Simulation summary

| Formula | Space group | Theory | Result |
|---|---|---|---|
| MnCrSc | Amm2, no. 38 | r²SCAN | mean Bader basin volume (Sc) 12.6 Å³; mean Bader basin volume (Cr) 19.9 Å³; mean Bader basin volume (Mn) 20.2 Å³ |
| GdPt2 | Fd-3m | r²SCAN | mean Bader basin volume (Gd) 16.5 Å³; mean Bader basin volume (Pt) 20.0 Å³ |
| KRb12O7 | R-3, no. 148 | r²SCAN+rVV10 | mean Bader basin volume (Rb) 31.4 Å³; mean Bader basin volume (K) 22.0 Å³; mean Bader basin volume (O) 23.2 Å³ |
| ordered Mg2Sn0.5Si0.5 | R-3m, no. 166 | r²SCAN | mean Bader basin volume (Mg) 7.6 Å³; mean Bader basin volume (Sn) 57.7 Å³; mean Bader basin volume (Si) 52.5 Å³ |